r2SCAN predicts that cubic Mg₃Cd intermetallic in #221 has a density of states within about 0.2 eV of the Fermi level of 0.383 states/eV per atom, a Drude plasma energy (mean over directions) of 8.024 eV and a resistivity times mean free path, ρλ (mean over directions) of 9.380 10⁻¹⁶ Ω m².
LDA gives Co2AlSi2 in P-3m1 a density of states within about 0.2 eV of the Fermi level of 0.282 states/eV per atom.
OFR2 gives γ-SrRh₂As₂ (ε_[001] = +2.4%, uniaxial) a density of states within about 0.2 eV of the Fermi level of 0.556 states/eV per atom, an energy relative to the unstrained cell of 1.364 meV/atom and a uniaxial stress, positive in tension of 1.387 GPa.
HSE06 gives W2CuNi in P4/mmm a density of states within about 0.2 eV of the Fermi level of 0.684 states/eV per atom, a mean Fermi velocity of 4.183 10⁵ m/s, a shear modulus (Hill average) of 80.72 GPa, a Young's modulus (Hill average) of 219.4 GPa, an elastic constant C11 of 322.0 GPa and an elastic constant C12 of 264.0 GPa.
WC predicts that tetragonal MgYCu₂ intermetallic in #123 has a density of states within about 0.2 eV of the Fermi level of 0.558 states/eV per atom and a mean Fermi velocity of 5.540 10⁵ m/s.
HSE06 gives trigonal NiCu₂ intermetallic in #164 (uniaxial strain ∥ [112̄0]: +2.25%, transverse dimensions constant) a density of states within about 0.2 eV of the Fermi level of 0.395 states/eV per atom, a mean Fermi velocity of 7.087 10⁵ m/s, an energy relative to the unstrained cell of 3.671 meV/atom and a uniaxial stress, positive in tension of 5.002 GPa.
HSE06 predicts that hexagonal Co₃Zn intermetallic in #187 has a density of states within about 0.2 eV of the Fermi level of 0.383 states/eV per atom, a spin polarisation near the Fermi level of -41.50 % and a largest spin moment on one atom of 2.192 μB.
r2SCAN predicts that orthorhombic HfAgNiCu intermetallic in #47 has a density of states within about 0.2 eV of the Fermi level of 0.564 states/eV per atom and a mean Fermi velocity of 4.783 10⁵ m/s.
HSE06 predicts that rhombohedral Pd₅Sn intermetallic in #155 (constrained to the Au₅Sn lattice) has a density of states within about 0.2 eV of the Fermi level of 0.439 states/eV per atom.
r2SCAN-L gives TaCoGe in P4/nmm (+0.75% uniaxial strain along [001]) a density of states within about 0.2 eV of the Fermi level of 0.415 states/eV per atom.
optB88-vdW predicts that Si4GeC3 in P-43m (+1.6% biaxial strain in the (001) plane, other dimensions held) has a density of states within about 0.2 eV of the Fermi level of 0.097 states/eV per atom, an energy relative to the unstrained cell of 7.140 meV/atom and a mean in-plane stress, positive in tension of 5.407 GPa.
PBEsol gives orthorhombic hafnium vanadium titanium nitride (HfVTi₂N₄) in #47 a density of states within about 0.2 eV of the Fermi level of 0.468 states/eV per atom, a shear modulus (Hill average) of 176.6 GPa, a Young's modulus (Hill average) of 440.8 GPa, a Poisson's ratio (Hill average) of 0.248, a longitudinal speed of sound in a polycrystal of 8.036 km/s and a transverse speed of sound in a polycrystal of 4.650 km/s.
PBEsol predicts that trigonal magnesium yttrium aluminum germanide (MgYAlGe₂) in #156 has a density of states within about 0.2 eV of the Fermi level of 0.175 states/eV per atom.
WC predicts that CaY3 in P-6m2 has a density of states within about 0.2 eV of the Fermi level of 1.844 states/eV per atom and a mean Fermi velocity of 1.631 10⁵ m/s.
PBEsol gives tetragonal zirconium titanium lead arsenide (Zr₂Ti₂PbAs) in #107 a density of states within about 0.2 eV of the Fermi level of 0.830 states/eV per atom, a shear modulus (Hill average) of 59.60 GPa, a Young's modulus (Hill average) of 154.7 GPa, an elastic constant C11 of 168.3 GPa, an elastic constant C12 of 111.5 GPa and an elastic constant C13 of 94.07 GPa.
r2SCAN predicts that tetragonal lanthanum titanium silicide (LaTi₂Si₄) in #139 (constrained to the LaTi₂Ga₄ lattice) has a density of states within about 0.2 eV of the Fermi level of 0.458 states/eV per atom.